When migration of the tantalum interstitial in NbB2 (P6/mmm) is calculated with RPBE on r²SCAN geometries (remark: not checked against measurements), the barrier to migration parallel to the (001) plane is 1.21 eV, the upper bound on the barrier to 3D long-range migration, E_m is 2.26 eV and the highest saddle-point energy along the Ta diffusion path relative to bulk Ta is 12.10 eV. We ran PBEsol on Na migration by the vacancy mechanism in CaF2 (Fm-3m) (path: the lowest for long-range travel, on Ca's site, paired with a vacancy of Ca, charge -3) (remark: the pair may not be bound; not checked against measurements) and found that its E_mig is 1.87 eV, its migration volume ΔV_m = ∂E_m/∂P is 10.5 Å3, its strain derivative of the migration barrier for biaxial strain in the (001) plane (tensile positive), minimum over orientations is -155 meV/%, its maximum ∂E_m/∂ε_biax over orientations, (001) plane, tensile strain positive is -4 meV/%, its lowest (signed) strain coefficient of the migration energy among orientations, under uniaxial tension along [110] is -56 meV/% and its (∂E_m/∂ε)_max over orientations, uniaxial stress along [110], tension positive is 54 meV/%. When migration of the ruthenium interstitial in Mo3Si (Pm-3n) is calculated with r2SCAN (remark: not checked against measurements), the E_m (3D) is 1.52 eV and the highest saddle-point energy along the Ru diffusion path relative to bulk Ru is 7.54 eV. When migration of the rhenium interstitial in Ta2C (P-3m1) is calculated with RPBE on r²SCAN geometries (remark: not checked against measurements), the barrier to migration parallel to the (001) plane is 2.72 eV, the upper bound on the barrier to 3D long-range migration, E_m is 3.50 eV and the highest saddle-point energy along the Re diffusion path relative to bulk Re is 9.75 eV. We ran PBEsol on r²SCAN geometries on Ir migration by the vacancy mechanism in WC (P-6m2) (on C's site, paired with a vacancy of C) (remark: not checked against measurements; activation energies built on it missed their lab check) and found that its barrier to migration parallel to the (001) plane is 3.91 eV, its upper bound on the barrier to 3D long-range migration, E_m is 5.10 eV and its highest transition-state energy among the impurity hops, referenced to the ground-state impurity–vacancy complex is 3.91 eV. When diffusion of the O vacancy along the (110) twin boundary in monoclinic HfO2 (charge +2) is calculated with DD-PBE0 (remark: the same calculation in r2SCAN missed its lab check; no finite-size charge correction), the diffusion barrier along [001] is 0.83 eV, the E_a for in-plane migration perpendicular to [001] is 0.87 eV and the migration barrier along the easiest direction, referenced to bulk is 0.00 eV. When diffusion of the interstitial B in bulk CsCl-type RuAl is calculated with PBEsol (remark: not checked against measurements), the E_mig is 1.37 eV. When vanadium diffusion by exchange with a vacancy in HfB2 (P6/mmm) (on Hf's site, paired with a vacancy of Hf) is calculated with PBEsol on r²SCAN geometries (remark: not checked against measurements; activation energies built on it missed their lab check), the barrier to migration parallel to the (001) plane is 6.19 eV, the upper bound on the barrier to 3D long-range migration, E_m is 9.04 eV and the highest transition-state energy among the impurity hops, referenced to the ground-state impurity–vacancy complex is 5.61 eV. We ran PBEsol on r²SCAN geometries on migration of the iron interstitial in TaC (Fm-3m) (remark: not checked against measurements) and found that its E_m (3D) is 2.12 eV and its highest saddle-point energy along the Fe diffusion path relative to bulk Fe is 7.22 eV. We ran optB86b-vdW on r²SCAN geometries on beryllium diffusion by exchange with a vacancy in NiAl (Pm-3m) (on Al's site, paired with a vacancy of Al) (remark: not checked against measurements; an upper bound; activation energies built on it missed their lab check) and found that its E_m (3D) is 1.85 eV and its highest transition-state energy among the impurity hops, referenced to the ground-state impurity–vacancy complex is 1.70 eV. When Cd migration by the interstitial mechanism in TiSi (Pnma) (axes b < c < a) is calculated with optB86b-vdW on r²SCAN geometries (remark: not checked against measurements), the E_m (3D) is 2.20 eV, the highest saddle-point energy along the Cd diffusion path relative to bulk Cd is 7.79 eV, the true interstitial energy above the ground-state configuration on a host lattice site is 0.98 eV and the E_m for the direct interstitial mechanism, solute never residing on a host site is 1.28 eV. We ran r2SCAN on vacancy-mediated carbon diffusion on the oxygen sublattice in theta-Al2O3 (path: the lowest for long-range travel along one line, charge 0) (remark: depends on the cell's size; not checked against measurements) and found that its E_mig is 3.27 eV, its migration volume ΔV_m = ∂E_m/∂P is -1.4 Å3, its strain derivative of the migration barrier for biaxial strain in the (001) plane (tensile positive) is 677 meV/% and its strain sensitivity of the diffusion (migration) barrier, ∂E_m/∂ε, uniaxial stress along [100], tension positive is 599 meV/%. When migration of the beryllium interstitial in zircon-type ZrSiO4 (path: the lowest for long-range travel along one line, charge +2) is calculated with r2SCAN (remark: not checked against measurements), the E_mig is 0.36 eV, the migration volume ΔV_m = ∂E_m/∂P is 0.7 Å3, the strain derivative of the migration barrier for biaxial strain in the (001) plane (tensile positive) is -30 meV/%, the lowest (signed) strain coefficient of the migration energy among orientations, under uniaxial tension along [100] is -18 meV/% and the (∂E_m/∂ε)_max over orientations, uniaxial stress along [100], tension positive is -11 meV/%. We ran r²SCAN+rVV10 on diffusion of the interstitial O along the coincidence interface of C54 TiSi2(001) with two sheets of graphene (matched at 1:4 surface cells, rotated by 0.1°, graphene strained by -2.8% and -3.4%, with a the shortest axis and c the longest) (remark: the same calculation in r2SCAN missed its lab check; an idealized interface) and found that its diffusion barrier along [110] is 1.58 eV, its E_a for in-plane migration perpendicular to [110] is 1.52 eV, its migration barrier along the easiest direction, referenced to bulk is 1.05 eV and its migration barrier in the easiest direction minus the bulk's, plus the segregation energy is -1.74 eV. We ran r2SCAN on Zn migration by the interstitial mechanism in zinc-blende GaAs (F-43m) (path: the lowest for long-range travel, charge 0) and found that its E_mig is 1.25 eV. We ran PBEsol on diffusion of the pair of substitutional S and a vacancy on Al sites along the (101)[010] symmetric tilt grain boundary in θ-CuAl2 (remark: not checked against measurements; a path might leave an antisite behind; a lower structure of the clean boundary exists) and found that its diffusion barrier along [010] is 1.15 eV, its diffusion barrier along [-101] is 1.15 eV, its migration barrier along the easiest direction, referenced to bulk is 0.29 eV and its migration barrier in the easiest direction minus the bulk's, plus the segregation energy is -0.23 eV. We ran optB86b-vdW on r²SCAN geometries on Ga migration by the vacancy mechanism in NbC (Fm-3m) (on Nb's site, paired with a vacancy of Nb) (remark: not checked against measurements; activation energies built on it missed their lab check) and found that its E_m (3D) is 4.39 eV and its highest transition-state energy among the impurity hops, referenced to the ground-state impurity–vacancy complex is 0.82 eV. We ran PBEsol on diffusion of the pair of substitutional S and a vacancy on Co sites along the Σ11 (113)[1-10] symmetric tilt grain boundary in fluorite CoSi2 (remark: not checked against measurements; a path might leave an antisite behind; not relaxed in its magnetic state; a lower path may exist) and found that its diffusion barrier along [33-2] is 4.35 eV, its migration barrier along the easiest direction, referenced to bulk is 1.80 eV and its migration barrier in the easiest direction minus the bulk's, plus the segregation energy is -0.32 eV. We ran RPBE on vacancy-mediated zinc diffusion on the tantalum sublattice in Ta (Im-3m) (path: the lowest for long-range travel) and found that its E_mig is 0.83 eV. We ran RPBE on Σ3 (112)[1-10] symmetric tilt grain-boundary diffusion of the substitutional Ge–vacancy pair, vacancy on Al sites, in CsCl-type IrAl (remark: not checked against measurements) and found that its diffusion barrier along [1-10] is 2.22 eV, its diffusion barrier along [11-1] is 2.73 eV, its migration barrier along the easiest direction, referenced to bulk is -0.09 eV and its migration barrier in the easiest direction minus the bulk's, plus the segregation energy is -0.34 eV. We ran HSE06 on migration of the arsenic interstitial in rhombohedral LaAlO3 (R-3c) (path: the lowest for long-range travel, charge +3) (remark: an unconfirmed saddle; not checked against measurements) and found that its E_mig is 1.38 eV. When migration of the germanium interstitial in Mo2C (Pbcn) (axes a < c < b) is calculated with PBEsol on r²SCAN geometries (remark: not checked against measurements), the diffusion barrier along [001] is 1.11 eV, the E_m (3D) is 2.12 eV and the highest saddle-point energy along the Ge diffusion path relative to bulk Ge is 5.85 eV. When diffusion of the pair of substitutional Cu and a vacancy on Ni sites along the coincidence interface of NiAl(110) with Si-terminated 3C-SiC(111) (matched at 10:14 surface cells, rotated by 10.9°, SiC strained by 1.4% and -0.6%) is calculated with PBEsol (remark: the same calculation in r2SCAN missed its lab check; an idealized interface; a path might leave an antisite behind), the diffusion barrier along [1-10] is 2.82 eV, the migration barrier along the easiest direction, referenced to bulk is 0.16 eV and the migration barrier in the easiest direction minus the bulk's, plus the segregation energy is -0.19 eV. We ran RPBE on r²SCAN geometries on calcium diffusion by exchange with a vacancy in Ta2AlC (P63/mmc) (starting from Ca on Al's site and a vacancy of Al, whose lowest pair has Ca moved to Ta's site) (remark: not checked against measurements; an upper bound; activation energies built on it missed their lab check) and found that its barrier to migration parallel to the (001) plane is 0.85 eV and its highest transition-state energy among the impurity hops, referenced to the ground-state impurity–vacancy complex is 0.64 eV.